Crystal, Case, Method, Remark, ¹⁷O quadrupolar coupling constant C_Q [MHz]
amorphous InGaZnO4 (cooled at 270 K/ps), "O atom (bonded to 1 Ga and 3 Zn at 1.89 to 2.14 Å), defect-free, quenched sample 5", LAK on r2SCAN geometries, such values missed their lab check; a learned potential made the glass, -3.14